First-principles data

Calculations on Ca2CuB (space group R3m) with DFT-PBEsol yield a formation energy per atom of 0.04 eV/atom.
Calculations on ZrPtPdZn (space group I-4m2) with revTPSS (remark: doubtful: it includes the strain energy of another functional's geometry) yield a formation energy per atom of -0.79 eV/atom.
Calculations on SrAu2Al3 (space group P6/mmm) with optB88-vdW yield a formation energy per atom of -0.59 eV/atom.
With HSE06+D3(BJ), we obtain for ordered HfSnTe2.5S1.5 (space group P1, #1) (remark: doubtful: it includes the strain energy of another functional's geometry) a formation energy per atom of -0.74 eV/atom.
With DFT-PBEsol, we obtain for CdTa2O6 (space group Imm2, #44) a formation energy per atom of -2.50 eV/atom.
With vdW-DF2, we obtain for BaNi2Ga2 (space group I4/mmm) a formation energy per atom of -0.34 eV/atom.
Calculations on BaCu3Si (space group R3m) with DFT-HSE06 yield a formation energy per atom of -0.14 eV/atom.
With r²SCAN-L, we obtain for MgRhPdZn (space group F-43m, #216) a formation energy per atom of -0.57 eV/atom.
With PBEsol+D3(BJ), we obtain for ordered HgBr0.25Cl1.25I0.5 (space group Fmm2, #42) (remark: doubtful: it includes the strain energy of another functional's geometry) a formation energy per atom of -0.68 eV/atom.
With DFT-PBEsol, we obtain for SrSnAs (space group Cmcm, #63) a formation energy per atom of -0.64 eV/atom.
With DFT-r2SCAN, we obtain for Pb3Sn2Se2Te3 (space group Imm2, #44) a formation energy per atom of -0.46 eV/atom.
With r²SCAN+rVV10, we obtain for AuCu6Ge (space group P-6m2, #187) a formation energy per atom of -0.02 eV/atom.
With DFT-HSE06, we obtain for LaBiScAlO6 (space group R3, #146) a formation energy per atom of -2.88 eV/atom.
With PET-OMAD-S (machine-learned potential), we obtain for TaWMoRu (space group F-43m, #216) a formation energy per atom of -0.10 eV/atom.
Calculations on Y3Ir2Cu (space group P4/mmm, #123) with DFT-HSE06 yield a formation energy per atom of -0.73 eV/atom.
Calculations on InSiP (space group R3m) with DFT (LDA) (remark: doubtful: it includes the strain energy of another functional's geometry) yield a formation energy per atom of -0.09 eV/atom.
With r²SCAN+D3(BJ)-ATM+SOC, we obtain for K3Ag3Bi2 (space group R-3m, #166) a formation energy per atom of -0.32 eV/atom.
With rSCAN, we obtain for SrAuSi (space group Pmma) (remark: doubtful: it includes the strain energy of another functional's geometry) a formation energy per atom of -0.63 eV/atom.
Calculations on Ba2IrZnN (space group P4/mmm, #123) with DFT-HSE06 (remark: doubtful: it includes the strain energy of another functional's geometry) yield a formation energy per atom of -0.42 eV/atom.
With DFT-HSE06, we obtain for CdZn3Se3Te (space group P3m1) (remark: doubtful: it includes the strain energy of another functional's geometry) a formation energy per atom of -0.72 eV/atom.
Calculations on TiMo2Pt (space group P4_2/mmc, #131) with r²SCAN+D3(BJ)-ATM+SOC (remark: doubtful: it includes the strain energy of another functional's geometry) yield a formation energy per atom of -0.34 eV/atom.
Calculations on BaPtH2 (space group R-3m, #166) with DFT-HSE06 yield a formation energy per atom of -0.71 eV/atom.
With DFT-PBEsol, we obtain for ordered RbNa0.5Li0.5Se (space group P-4m2, #115) a formation energy per atom of -1.12 eV/atom.
Calculations on Li2BiIO6 (space group Fm-3m, #225) with MACE-MPA-0 (machine-learned potential) yield a formation energy per atom of -1.07 eV/atom.